{"formula": "Mn3Co2", "sg": "R-3m, No. 166", "xc": "DFT-r2SCAN", "density of states at the Fermi level [per eV per atom]": 0.71}